PBEsol run on Ga₂NP (Pm), under biaxial strain of -1% in the (100) plane finished: E_strain = 2.238 meV/atom, average of the two in-plane principal stresses (tension taken as positive) = -2.234 GPa